{"compound": "orthorhombic ScZnVO4", "space_group": "Imma, orthorhombic", "method": "BEEF-vdW", "density of states within about 0.4 eV of the Fermi energy [states/eV per atom]": 0.327, "spin polarisation near the Fermi level [%]": 99.09, "maximum site-projected spin moment [μ_B]": 1.775}